Simulation summary

Q: What does EAM (force field) give for hcp Ru [P63/mmc] (-1.2% biaxial strain in the (11-20) plane)?
A: The frequency of the lowest Γ-point optical mode (negative values denote imaginary frequencies) is 135.5 cm⁻¹.

Q: What does DFT (PBE) give for HfTiNi₂Sn₂ [Pmn2₁]?
A: The frequency of the lowest Γ-point optical mode (negative values denote imaginary frequencies) is 80.83 cm⁻¹.

Task: estimate the PET-OMat-S (machine-learned potential) result for Nb₄TiCN₄ [R3m].
Answer: frequency of the lowest Γ-point optical mode (negative values denote imaginary frequencies) 83.79 cm⁻¹

Task: estimate the DFT (PBE) result for ZrSiS [P4/nmm] (-1.2% biaxial strain in the (001) plane).
Answer: frequency of the lowest Γ-point optical mode (negative values denote imaginary frequencies) 130.6 cm⁻¹

Q: What does rigid-ion Morse (force field) give for Mg3ZnO4 [P4/mmm] (at 2.5 GPa)?
A: The frequency of the lowest Γ-point optical mode (negative values denote imaginary frequencies) is 147.9 cm⁻¹.

Q: What does DFT (PBE) give for wurtzite cadmium oxide?
A: The frequency of the lowest Γ-point optical mode (negative values denote imaginary frequencies) is 59.20 cm⁻¹.

Task: estimate the PBE+D3 result for cadmium tin nitride [P-4m2].
Answer: frequency of the lowest Γ-point optical mode (negative values denote imaginary frequencies) 94.95 cm⁻¹

Task: estimate the PET-OMat-S (machine-learned potential) result for TaNbVSi₆ [P2].
Answer: frequency of the lowest Γ-point optical mode (negative values denote imaginary frequencies) 132.2 cm⁻¹

Q: What does PET-MAD-S 1.6 (machine-learned potential) give for InGaAlSb3 [P3m1]?
A: The frequency of the lowest Γ-point optical mode (negative values denote imaginary frequencies) is 25.30 cm⁻¹.

Task: estimate the DFT (PBEsol) result for SnSi5C6 [P3m1].
Answer: frequency of the lowest Γ-point optical mode (negative values denote imaginary frequencies) 89.90 cm⁻¹ and average electronic part of the relative permittivity 7.622

Task: estimate the PET-OMat-S (machine-learned potential) result for Ba2FeVO6 [Pmm2].
Answer: frequency of the lowest Γ-point optical mode (negative values denote imaginary frequencies) -336.9 cm⁻¹

Q: What does DFT (PBEsol) give for defect chalcopyrite zinc gallium selenide ((001) plane strained biaxially by +1%)?
A: The frequency of the lowest Γ-point optical mode (negative values denote imaginary frequencies) is 77.14 cm⁻¹, the average electronic part of the relative permittivity is 7.963 and the orientationally averaged refractive index in the long-wavelength limit is 2.822.

Task: estimate the Tersoff (force field) result for ZnO [F-43m] (+3% uniaxial strain along [111]).
Answer: frequency of the lowest Γ-point optical mode (negative values denote imaginary frequencies) 641.8 cm⁻¹

Task: estimate the MACE-MPA-0+D3(BJ) (machine-learned potential) result for Y₂ScInN₄ [P2/m] ((010) plane strained biaxially by -1%).
Answer: frequency of the lowest Γ-point optical mode (negative values denote imaginary frequencies) 113.5 cm⁻¹

Task: estimate the PET-MAD-S 1.6 (machine-learned potential) result for β-Ti₃Au ((001) plane strained biaxially by +1.6%).
Answer: frequency of the lowest Γ-point optical mode (negative values denote imaginary frequencies) 95.38 cm⁻¹

Task: estimate the DFT (r2SCAN) result for TiTa₂ [Fd-3m] (remark: doubtful).
Answer: frequency of the lowest Γ-point optical mode (negative values denote imaginary frequencies) -33.61 cm⁻¹

When unstrained BaZrO3 (Pm-3m) is measured, the electronic permittivity is 4.
Q: What does DFT-LDA give for cubic BaZrO3 [Pm-3m] (+1.6% uniaxial strain along [111], other dimensions held)?
A: The frequency of the lowest Γ-point optical mode (negative values denote imaginary frequencies) is 88.77 cm⁻¹ and the average electronic part of the relative permittivity is 4.932.

Q: What does rev-vdW-DF2 give for boron nitride [P-6m2]?
A: The frequency of the lowest Γ-point optical mode (negative values denote imaginary frequencies) is 48.84 cm⁻¹.

Task: estimate the MACE-MPA-0 (machine-learned potential) result for Ba₂ZnSeO₆ [Fm-3m].
Answer: frequency of the lowest Γ-point optical mode (negative values denote imaginary frequencies) 102.5 cm⁻¹

Task: estimate the AM05 result for LiCu₆Cd [P4/mmm] (remark: doubtful: it relaxed to a cell whose proportions differ from the given one's by over 8%).
Answer: frequency of the lowest Γ-point optical mode (negative values denote imaginary frequencies) 107.5 cm⁻¹

Task: estimate the DFT (PBEsol) result for ordered Hf₀.₅Zr₀.₅O₂ [P-4m2] (under +1.5% shear between [001] and [110]).
Answer: frequency of the lowest Γ-point optical mode (negative values denote imaginary frequencies) 98.91 cm⁻¹

Q: What does revPBE give for hexagonal yttrium oxide [P-3m1]?
A: The frequency of the lowest Γ-point optical mode (negative values denote imaginary frequencies) is 131.4 cm⁻¹.

Task: estimate the DFT (r2SCAN) result for antimony arsenide [R3m] (under +4.5% shear between [11-20] and [0001]).
Answer: frequency of the lowest Γ-point optical mode (negative values denote imaginary frequencies) 135.9 cm⁻¹

Q: What does MACE-MPA-0 (machine-learned potential) give for TaSi2C2Sn [Imm2]?
A: The frequency of the lowest Γ-point optical mode (negative values denote imaginary frequencies) is 53.42 cm⁻¹.